ordered Hg0.5Zn0.5Se (P3m1, No. 156); TPSS; E_f -0.39 eV per atom